First-principles data

At the DFT-PBEsol level, a (100) slab of SnSi$_2$Ge$_3$ in I$\bar{4}$m2, #119 (6.1 Å film, hydrogen-capped) shows an electron affinity of 3.47 eV. According to DFT-PBE, a neutral aluminum vacancy (V$_{Al}$) in GaAl$_2$As$_3$ in Imm2, #44 (30-atom cell) has a calculated widest gap near the Fermi level of 1.187 eV and a calculated gap between filled and empty levels of 0.000 eV. At the WC level, ZrMoN$_2$ in P$\bar{6}$m2, #187 shows a density of states within about 0.4 eV of the Fermi level of 0.285 states/eV per atom. At the PBE+D4 level, a (11$\bar{2}$0) slab of 2H-copper indium oxide in P6$_3$/mmc, #194 (6.6 Å film) shows an electron affinity of 4.37 eV. According to r²SCAN+D3(BJ)-ATM, a (110) slab of hafnon (hafnium(IV) silicate) (4.7 Å film) has an electron affinity of 3.59 eV. At the PBE+D3(BJ) level, a (11$\bar{2}$0) slab of InGaNAs in P3m1, #156 (5.7 Å film) shows an ionization potential of 5.15 eV. According to DFT-PBE, a (100) slab of Cs$_2$Se$_3$ in Cmc2$_1$, #36 (4.1 Å film) has an ionization potential of 4.46 eV. At the DFT-PBE level, TiHfCN in P4/mmm, #123 (under -1% of biaxial strain in the (001) plane (on the ordered crystal's own axes)) shows a density of states within about 0.4 eV of the Fermi level of 0.267 states/eV per atom.